Calculated properties

Crystal  Symmetry  System  Theory  Remark  Result
trigonal HgZn3Se3Te  No. 156  -  r²SCAN  -  hole effective mass mh* harmonically averaged over directions 0.218 m_e
trigonal CdGeTeO6  No. 149  -  r2SCAN+rVV10  -  hole effective mass mh* harmonically averaged over directions 1.137 m_e
K4PdPtS4  Cm  -  r²SCAN  doubtful  hole effective mass mh* harmonically averaged over directions 1.428 m_e
rhombohedral LiAlC2O6  No. 148  -  mBJ  doubtful  hole effective mass mh* harmonically averaged over directions 4.096 m_e
tetragonal Au2ZnSiSe4  No. 82  -  r²SCAN  doubtful: the gap is so narrow that the bands may be inverted  hole effective mass mh* harmonically averaged over directions 0.134 m_e
rhombohedral Sc2MgSe4  No. 160  -  PBEsol  -  hole effective mass mh* harmonically averaged over directions 0.416 m_e; Voigt–Reuss–Hill shear modulus 13.00 GPa; Hill-averaged Young's modulus 36.30 GPa; second-order elastic constant C11 78.10 GPa; second-order elastic constant C12 60.66 GPa
tetragonal NaInF2Cl2  No. 123  -  r²SCAN  -  hole effective mass mh* harmonically averaged over directions 0.847 m_e; median ħω of optical transitions 10.23 eV
Ba3Sc2Cu2O5S2  I4/mmm  -  PBEsol+U  -  hole effective mass mh* harmonically averaged over directions 1.041 m_e
orthorhombic RbAuSeS  No. 26  -  mTASK  doubtful  hole effective mass mh* harmonically averaged over directions 3.819 m_e
cubic Na3SeO4H  No. 215  -  SG4  doubtful  hole effective mass mh* harmonically averaged over directions 1.732 m_e
hexagonal LiSrSb  No. 194  -  r²SCAN  -  hole effective mass mh* harmonically averaged over directions 0.239 m_e; median ħω of optical transitions 3.451 eV
rhombohedral Al4PAs2Sb  No. 160  -  r2SCAN+D4  -  hole effective mass mh* harmonically averaged over directions 0.285 m_e
NaLi2BiCl6  R3  -  PBEsol  -  hole effective mass mh* harmonically averaged over directions 2.093 m_e; Voigt–Reuss–Hill shear modulus 10.24 GPa; Hill-averaged Young's modulus 26.79 GPa; second-order elastic constant C11 39.54 GPa; second-order elastic constant C12 19.48 GPa
rhombohedral SrCaNH  No. 160  -  r2SCAN-L  doubtful  hole effective mass mh* harmonically averaged over directions 3.538 m_e
triclinic AgZn3InSe5  No. 1  -  r²SCAN  -  hole effective mass mh* harmonically averaged over directions 0.321 m_e; Voigt–Reuss–Hill shear modulus 21.94 GPa; Hill-averaged Young's modulus 58.52 GPa; ν (Hill average) 0.334; polycrystalline longitudinal sound velocity 4.011 km s⁻¹
trigonal RaCaPd2O6  No. 156  -  LDA  -  hole effective mass mh* harmonically averaged over directions 2.655 m_e
tetragonal ordered BeSe0.5Te0.5  No. 122  -  r2SCAN+D3(BJ)  -  hole effective mass mh* harmonically averaged over directions 0.420 m_e
CdGa4Sb4Se  R3m  -  r²SCAN  -  hole effective mass mh* harmonically averaged over directions 0.069 m_e
orthorhombic Sr2PtO4  No. 74  -  PBEsol  -  hole effective mass mh* harmonically averaged over directions 1.727 m_e; Voigt–Reuss–Hill shear modulus 17.67 GPa; Hill-averaged Young's modulus 49.98 GPa; ν (Hill average) 0.415; polycrystalline longitudinal sound velocity 4.302 km s⁻¹
hexagonal NaIrS2  No. 194  -  TPSS  -  hole effective mass mh* harmonically averaged over directions 1.076 m_e
tetragonal BaGaAlSe4  No. 125  -  MS0  -  hole effective mass mh* harmonically averaged over directions 0.679 m_e
monoclinic Zn4VPN6  No. 8  -  r²SCAN  -  hole effective mass mh* harmonically averaged over directions 0.950 m_e
BaPdO3  P63mc  -  HSE06  doubtful  hole effective mass mh* harmonically averaged over directions 3.408 m_e
rhombohedral Ir4SbAs3Se4  No. 146  -  N12  -  hole effective mass mh* harmonically averaged over directions 0.421 m_e; highest zone-center phonon frequency of the computed cell 264.0 cm-1; excess enthalpy over a mechanical mixture of P213 IrSbSe and P213 IrAsSe 21.44 meV atom⁻¹
monoclinic Sn2Ge2STe3  No. 6  -  r²SCAN  -  hole effective mass mh* harmonically averaged over directions 0.647 m_e
rock salt SrO  -  at 8 GPa  PBEsol  doubtful  hole effective mass mh* harmonically averaged over directions 0.778 m_e
tetragonal NaIn3P2Te2  No. 115  -  r²SCAN  -  hole effective mass mh* harmonically averaged over directions 0.854 m_e
YHf2NbO8  I-4  -  PBEsol  -  hole effective mass mh* harmonically averaged over directions 1.831 m_e
rhombohedral ScZn2BiO6  No. 146  -  LDA  -  hole effective mass mh* harmonically averaged over directions 2.845 m_e
AlGa3S2Te4  P1  -  PBEsol  -  hole effective mass mh* harmonically averaged over directions 0.390 m_e; Voigt–Reuss–Hill shear modulus 17.53 GPa; Hill-averaged Young's modulus 42.92 GPa; highest zone-center phonon frequency of the computed cell 456.0 cm-1; excess enthalpy over a mechanical mixture of Imm2 Ga2STe2 and Imm2 Al2STe2 1.631 meV atom⁻¹; ν (Hill average) 0.224
monoclinic SnGe4S2Te3  No. 8  -  r²SCAN  doubtful  hole effective mass mh* harmonically averaged over directions 0.330 m_e
tetragonal NaGaGeO4  No. 82  -  r²SCAN  -  hole effective mass mh* harmonically averaged over directions 2.620 m_e